- (001)Si/Si$_{4}$O$_{5}$N$_{2}$ structure, Si atom (bonded to 2 O at 1.63 Å and 2 N at 1.71 to 1.78 Å; bonded to the added O; 4.1 Å into the amorphous Si4O5N2 from the interface) at a Si dangling bond (backed by two N and one O) with added OH (charge 0; 4.2 Å into the amorphous Si4O5N2 from the interface) in a stack: r2SCAN ΔSCF on HSE06 geometries (remark: atoms' shifts narrowly missed their lab check; one small model of the interface; the frozen core made Si's shifts 12% too large in test molecules; includes this model's interface dipole) core-level Si 2p binding-energy shift (relative to the mean line inside the Si without the defect) 3.57 eV
- WC (#187), C-site Os, Δμ$_{i}$ ≤ 0 and vacancy E$_{f}$ ≥ 0 as the only bounds on the rich limits, no limits from other compounds: DFT (r2SCAN) (remark: not checked against measurements) solution energy (W-rich, Os from bulk Os) 8.16 eV, solution energy (C-rich, Os from bulk Os) 8.62 eV
- reaction [Hf(OH)$_{2}$(H$_{2}$O)$_{6}$]²⁺ + C$_{6}$H$_{5}$NO$_{2}$ ⇌ [Hf(C$_{6}$H$_{4}$NO$_{2}$)(OH)(H$_{2}$O)$_{5}$]²⁺ + 2 H$_{2}$O in aqueous solution, ligand, in any protonation state: picolinate: r2SCAN-D4/SMD//B3LYP-D4 with no outer waters (remark: not checked against measurements, and ωB97M-V/SMD's mean absolute error on binding constants is 9.3 log units) log10 of the equilibrium constant at 25 °C 5.8
- Ta$_{2}$N (#162), Zn diffusion via vacancies, substitutional on the Ta site, paired with a Ta vacancy, chemical potentials limited by the elemental phases or spontaneous vacancy formation, competing compounds neglected: PBEsol on r2SCAN geometries (remark: the same calculation in r2SCAN missed its lab check; diffusion in real samples may be far faster) activation energy of diffusion with equilibrium vacancies (Ta-rich) 6.18 eV, activation energy of diffusion with equilibrium vacancies (N-rich) 4.60 eV